Calculated properties

near-interface O vacancy with N incorporated in an amorphous Al₂O₃/bixbyite In₂O₃(001) stack, 5.2 Å from interface 1 on the amorphous Al₂O₃ side | DFT-HSE06 (remark: one site in one model; this method missed its lab check) | isotropic HFCC (14N) of the atom with the largest spin population, charge state +2: 36.3 MHz
O-site N with added F close to the a-Al₂O₃/a-InGaZnO₄ interface, 0.2 Å from interface 1 on the amorphous InGaZnO₄ side | DFT-HSE06 (remark: one site in one model; this method missed its lab check) | isotropic HFCC (14N) of the atom with the largest spin population, charge state +2: 25.6 MHz
an N dangling bond (backed by two Ga and one Al) near the interface of SiO2 on the polar faces of Al0.25Ga0.75N, 1.1 Å into the Al0.25Ga0.75N from interface 2, the N face, (000-1), of Al0.25Ga0.75N against SiO2 | DFT-HSE06 (remark: one site in one model; this method missed its lab check) | isotropic HFCC (14N) of the atom with the largest spin population, charge state 0: 33.3 MHz
O vacancy with extra NH, near the a-HfO₂/a-In₂O₃ interface, 5.4 Å from interface 1 on the amorphous HfO₂ side | DFT-HSE06 (remark: one site in one model; the passivant doesn't stay bonded at the defect; this method missed its lab check) | isotropic HFCC (14N) of the atom with the largest spin population, charge state +3: 28.5 MHz
O vacancy with extra NH, near the a-HfO₂/a-In₃GaZn₂O₈ interface, 0.5 Å from interface 1 on the amorphous In₃GaZn₂O₈ side | DFT-HSE06 (remark: one site in one model; the passivant doesn't stay bonded at the defect; this method missed its lab check) | isotropic HFCC (14N) of the atom with the largest spin population, charge state +1: 27.6 MHz
N dangling bond (backed by three Ga) with added F near the interface of Al2O3 on GaN(0001), 1.3 Å deep in GaN, interface 2, N-face (0001̄) GaN/Al₂O₃ | DFT-HSE06 (remark: one site in one model; the passivant doesn't stay bonded at the defect; the defect moves or rebonds away from this site; this method missed its lab check) | isotropic HFCC (14N) of the atom with the largest spin population, charge state -1: 35.9 MHz
an O vacancy with added N near the interface of amorphous SiO2 on amorphous InGaZnO4, 1.6 Å into the amorphous SiO2 from interface 1 | DFT-HSE06 (remark: one site in one model; this method missed its lab check) | isotropic HFCC (14N) of the atom with the largest spin population, charge state 0: 29.0 MHz
an O vacancy with added N near the interface of amorphous Al2O3 on amorphous InGa3Zn2O8, 0.3 Å into the amorphous InGa3Zn2O8 from interface 1 | DFT-HSE06 (remark: one site in one model; this method missed its lab check) | isotropic HFCC (14N) of the atom with the largest spin population, charge state 0: 28.6 MHz
V_O with added N near the a-HfO₂/a-InGaZn₄O₇ interface, 0.2 Å from interface 1 on the amorphous HfO₂ side | DFT-HSE06 (remark: one site in one model; this method missed its lab check) | isotropic HFCC (14N) of the atom with the largest spin population, charge state 0: 20.2 MHz
an N dangling bond (backed by three Ga) near the interface of SiO2 on the polar faces of GaN, 1.0 Å into the GaN from interface 2, the N face, (000-1), of GaN against SiO2 | DFT-HSE06 (remark: one site in one model; this method missed its lab check) | isotropic HFCC (14N) of the atom with the largest spin population, charge state 0: 36.8 MHz
an O vacancy with added N near the interface of amorphous Al2O3 on amorphous In3GaZn2O8, 2.6 Å into the amorphous In3GaZn2O8 from interface 1 | DFT-HSE06 (remark: one site in one model; this method missed its lab check) | isotropic HFCC (14N) of the atom with the largest spin population, charge state 0: 20.7 MHz
regular Si-Si bond with added N near the interface of nitrided SiO2 on Si(001), Si side of interface 1, d = 1.2 Å | DFT-HSE06 (remark: one site in one model; this method missed its lab check) | isotropic HFCC (14N) of the atom with the largest spin population, charge state 0: 13.5 MHz